DFT results

Crystal	Method	Remark	Result
Im-3m Li(110) on P4/mmm MnAl(101), fit 3	r²SCAN+rVV10	-	work of separation 1.84 J/m²; shortest distance across 2.57 Å; contact potential -1.40 eV
P3121 Te(10-10) on P-31m BaSb2O6(11-20)	r²SCAN+rVV10	-	work of separation 0.411 J/m²; shortest distance across 3.13 Å; interface dipole -0.355 eV
indium monoselenide (0001) (P-6m2) on top of rhombohedral Ge4As2Te7(0001)	r²SCAN+rVV10	-	work of separation 0.290 J/m²; shortest distance across 3.87 Å; interface dipole 0.141 eV
cubic scandium arsenide (100) on top of tetragonal germanium dioxide (100)	r²SCAN+rVV10	this method failed a lab check: work of separation	work of separation 0.609 J/m²
P21/c Ca3WO6(010) on Fm-3m KF(100)	r²SCAN+rVV10	-	work of separation 0.614 J/m²; shortest distance across 2.25 Å; interface dipole 2.14 eV
tetragonal Nb4O5(201) on top of trigonal MgAl2C2(0001)	r²SCAN+rVV10	this method failed a lab check: work of separation	work of separation 2.72 J/m²
tungsten(110)/polar orthorhombic hafnia-type hafnium oxide (100) stack	r²SCAN+rVV10	this method failed a lab check: a work of adhesion's change between two substrates	work of separation 2.09 J/m²; work of adhesion (at most twice the metal's surface energy) 2.09 J/m²; contact angle 118 degrees
hexagonal SrAg5(10-10) on top of monoclinic lead sesquioxide (10-2)	r²SCAN+rVV10	this method failed a lab check: work of separation	work of separation 2.41 J/m²